According to HSE06, HgWO₄ (I4₁/a) has a calculated direct band gap of 3.59 eV, a crystallographic density Dx of 9.43 g/cm³ and an energy above the convex hull of competing phases of 80 meV atom⁻¹. When HgWO4 (monoclinic, C2/c) is measured, the density is 9.212 g/cm³.
At the HSE06 level, LiTaF6 (Fm-3m) shows a calculated direct band gap of 8.55 eV, a crystallographic density Dx of 4.09 g/cm³ and an energy above the convex hull of competing phases of -87 meV atom⁻¹.